compound, space group, system, functional, strain energy [meV/atom], mean biaxial stress (tension positive) [GPa]
ordered AlAs0.25Sb0.75, "I-42m, #121", +1.2% biaxial strain in the (001) plane, PET-OMAD-S (machine-learned potential), 2.034, 0.964